Calculations on C₂H₄* → CH₂CH* + H* on N-precovered Al/Sc-terminated Al₃Sc(111) (13.8 N/nm²) (1.16 nm² cell) with rev-vdW-DF2 (remark: not checked against measurements; the surface itself rearranges; the layer rearranges into a lower form than its reference; the layer rearranges into a higher form than its reference, and a lower one may exist; the layer has a lower arrangement that the search missed; the layer is metastable) yield a reaction energy (each species adsorbed separately) of -0.31 eV.
With r2SCAN+rVV10//rev-vdW-DF2, we obtain for the reaction HCOOH* + Cl* → HCOO* + HCl* on Rh(111) (remark: not checked against measurements; the slab's lower magnetic state isn't used) a reaction energy (each species adsorbed separately) of 0.95 eV.
With RPBE//r2SCAN+rVV10, we obtain for the reaction GaMe3 → GaMe2* + Me* (dissociative adsorption) on pristine Ru(0001) surface (1.01 nm² cell) (remark: not checked against measurements; other bonds change too) a reaction energy (from the separated reactants to the product) of -1.03 eV.
With optB88-vdW//r2SCAN+rVV10, we obtain for the reaction [C2H5O]* + Mo(NtBu)2(NMe2)2 → NMe2* + [C2H5O]Mo(NtBu)2(NMe2) (Mo(NtBu)2(NMe2)2 = bis(tert-butylimido)bis(dimethylamido)molybdenum) at a full inhibitor layer of ethanol (bound by EtOH → C2H5O* + ½ H2; 6.7 per nm²), less one molecule per cell, on bare W(110) (1.48 nm² cell) (remark: not checked against measurements; the reference layer relaxed to a lower form) a reaction energy (from the separated reactants to the adsorbed products) of -0.06 eV.
Calculations on the reaction O-H* + HfCpCl3 → O-Hf(C5H5)Cl2* + HCl (HfCpCl3 = trichloro(cyclopentadienyl)hafnium) on β-Si3N4(0001) with 6.0 OH and 6.0 NH per nm² (1.50 nm² cell) with rev-vdW-DF2//r2SCAN+rVV10 (remark: not checked against measurements; the gaseous product is hardly bound there; the slab has a lower form) yield a reaction energy (from the separated reactants to the adsorbed products) of 0.04 eV.
With rev-vdW-DF2, we obtain for the reaction CH3NH2* → CH3NH* + H* on Al-terminated Al3Ti(110) (remark: not checked against measurements) a reaction energy (each species adsorbed separately) of -0.30 eV.
With r2SCAN+rVV10, we obtain for the reaction O-[C3H9Si]* + Ru(acac)2(CO)2 → O-Ru(acac)(CO)2* + [C3H9Si]acac (Ru(acac)2(CO)2 = bis(acetylacetonato)dicarbonylruthenium) at a full inhibitor layer of (dimethylamino)trimethylsilane (bound by SiMe3(NMe2) + H* → SiC3H9* + C2H7N; 2.8 per nm²), less one molecule per cell, on amorphous SiO₂ with 4.1×10¹⁴ OH/cm² (1.45 nm² cell) (remark: not checked against measurements; one patch of a glass that a learned potential made; the slab has a lower form) a reaction energy (from the separated reactants to the adsorbed products) of 1.63 eV and a reaction energy (from the separated reactants to the separated products) of 1.70 eV.
Calculations on the reaction Si3H8* → SiH3SiH2* + SiH3* on Si-terminated tetragonal MoSi2(112) precovered with 16.9 Si per nm² (1.24 nm² cell) with RPBE//rev-vdW-DF2 (remark: not checked against measurements; the surface itself rearranges; the layer rearranges into a lower form than its reference; the layer has a lower arrangement that the search missed) yield a reaction energy (each species adsorbed separately) of -1.55 eV.
With r2SCAN+rVV10, we obtain for the reaction HfCl4 → HfCl3* + Cl* at a full inhibitor layer of ethanol (bound by EtOH + OH* → C2H5O* + H2O; 5.9 per nm²), less one molecule per cell, on amorphous HfO₂ with 6.7×10¹⁴ OH/cm² (1.19 nm² cell) (remark: not checked against measurements; one patch of a glass that a learned potential made) a reaction energy (from the separated reactants to the adsorbed products) of -1.00 eV.
With HSE06-D3(BJ)//r2SCAN+rVV10, we obtain for the reaction Si2H6(g) → SiH3* + SiH3* (dissociative adsorption; SiH3 goes to the Sb atom and SiH3 to the Si atom) at the two atoms of one dimer (bare Si and bare Sb) on otherwise hydrogen-covered silicon (001)-(2×1) surface (2.36 nm² cell) (remark: not checked against measurements; other bonds change too; the surface rearranged as it relaxed) a reaction energy (from the separated reactants to the product) of -0.54 eV.
Calculations on the reaction Sr-O + H2O → Sr-OH + H-O of one molecule with one Sr-O bond in amorphous-phase SrTiO₃ (at one 2.59 Å bond picked as typical, with the attacked Sr bonded to 7 O, and the leaving O to 1 Ti and 3 Sr at angles of 89°, 97° and 110° to the bond) with PBE0-D3(BJ) on r2SCAN+rVV10 geometries (remark: the same calculation in r2SCAN+rVV10 missed its lab check on reaction energies; a learned potential made the glass; other bonds change too; the search is unsure in glasses with a metal; the attacked bond doesn't fully break) yield a reaction energy (from the free gas and the empty glass, negative if favourable) of 0.09 eV.
Calculations on the reaction [C6H6N]* + Ru(tmm)(CO)3 → [C6H6N]Ru(tmm)(CO)2* + CO (Ru(tmm)(CO)3 = tricarbonyl(trimethylenemethane)ruthenium) at a full inhibitor layer of aniline (bound by aniline + OH* → C6H6N* + H2O; 2.3 per nm²) on hydroxylated (1̄11) surface of monoclinic ZrO₂, with 4.5 bridging OH groups per nm² (1.33 nm² cell) with ωB97M-V//r2SCAN+rVV10 (remark: not checked against measurements) yield a reaction energy (from the separated reactants to the adsorbed products) of 0.34 eV.
Calculations on the reaction O-[C4H12NSi]* + MoO2Cl2 → O-MoOCl2(O[C4H12NSi])* at a full inhibitor layer of bis(dimethylamino)dimethylsilane (bound by SiMe2(NMe2)2 + H* → SiC4H12N* + C2H7N; 1.8 per nm²), less one molecule per cell, on amorphous Al₂O₃ with 7.2×10¹⁴ OH/cm² (1.11 nm² cell) with rev-vdW-DF2//r2SCAN+rVV10 (remark: not checked against measurements; one patch of a glass that a learned potential made; other bonds change too; the slab has a lower form) yield a reaction energy (from the separated reactants to the adsorbed products) of -0.87 eV.
Calculations on the reaction H(g) + SiH3* → SiH2* + H2(g) (abstraction by a radical) at a surface Si atom at a step's edge on bilayer-stepped 4H-SiC(0001̄), otherwise H-saturated (a neighbouring Si bears H, 2.62 nm² cell) with ωB97M-V//r2SCAN+rVV10 with a CCSD(T) cluster correction (remark: not checked against measurements) yield a reaction energy (from the separated reactants to the separated products) of -0.77 eV, a reaction energy (from the separated reactants to the adsorbed products, before desorption) of -0.81 eV and a desorption energy of the gaseous product of 0.04 eV.
With rev-vdW-DF2, we obtain for the reaction cyclo[C(CH2CH3)CH2CH2CHCH]* → EtCpH* + H* on Ir(211) (EtCpH: 1-ethylcyclopentadiene) (remark: not checked against measurements) a reaction energy (each species adsorbed separately) of -0.79 eV.
Calculations on the reaction Si-Si + NH3 → Si-NH2 + H-Si of one molecule with one Si-Si bond in a-SiC:H (42 at.% H, Si₄₀C₄₄H₆₀) (mean over 3 typical bonds) with r2SCAN on r2SCAN+rVV10 geometries (remark: the same calculation in r2SCAN+rVV10 missed its lab check on reaction energies; the glass is a bond-switching model; many such bonds gave no path; at some sites the attacked bond doesn't fully break) yield a reaction energy (from the free gas and the empty glass, negative if favourable) of 1.41 eV.
With rev-vdW-DF2, we obtain for the reaction MoCl5* + Si* → MoCl4* + SiCl* on Mo(110) (remark: this method puts whole depositions too far uphill) a reaction energy (each species adsorbed separately) of -0.49 eV.
Calculations on the reaction TiCpCl3* + AlH(CH3)2* → TiCpCl2* + AlH(CH3)2Cl* on Al-terminated γ-TiAl(110) with rev-vdW-DF2 (remark: this method puts whole depositions too far uphill; a bond is so stretched that an adsorbate may be little more than its pieces) yield a reaction energy (each species adsorbed separately) of -0.98 eV.
Calculations on CF₃C(O)CC(CF)O* → CC(O)CC(CF₃)O* + F* on the Al-terminated θ-CuAl₂(001) surface with r2SCAN+rVV10//rev-vdW-DF2 (remark: not checked against measurements; the surface itself rearranges) yield a reaction energy (each species adsorbed separately) of -1.74 eV.
Calculations on CCCCC(a) → CCC(a) + C2(a) on the (110) face of CsCl-prototype RuSi terminated by both Ru and Si with rev-vdW-DF2 (remark: not checked against measurements) yield a reaction energy (each species adsorbed separately) of 0.34 eV.
Calculations on the etch step (*Si)2(*SiF)Si• + FNO(g) → (*Si)2(*SiF)SiF + NO(g) (the dangling bond taking F from FNO) on Si(100)-(2×1), with one F on each dimer atom (1.18 nm² cell) with RPBE//r2SCAN+rVV10 (remark: not checked against measurements; other bonds change too) yield a reaction energy (from the separated reactants to the separated products) of -2.42 eV, a reaction energy (from the separated reactants to the adsorbed products, before desorption) of -2.72 eV and a desorption energy of the gaseous product of 0.30 eV.
With r2SCAN+rVV10, we obtain for the reaction Br* + H* → HBr(g) (recombinative desorption) at neighbouring atoms of two dimers in one row (Ge-Br and Ge-H) on clean Si(001)-(2×1) apart from the reaction site (2.36 nm² cell) (remark: not checked against measurements; a state with two lone dangling bonds may have a lower, spin-polarized form) a reaction energy (to the separated products) of 2.04 eV.
Calculations on the reaction Ni(CH3NC(CH3)NCH2)* → Ni* + CH3NC(CH3)NCH2* on Ni-terminated δ-Ni2Si(100) (axes b < a < c) with RPBE//rev-vdW-DF2 (remark: this method puts whole depositions too far uphill) yield a reaction energy (each species adsorbed separately) of -0.07 eV.
Calculations on the surface step CHCHCHCHCHO* + O* → CHCHCCHCHO* + OH* on the (111) face of copper with optB88-vdW//rev-vdW-DF2 (remark: not checked against measurements) yield a reaction energy (each species adsorbed separately) of -0.10 eV.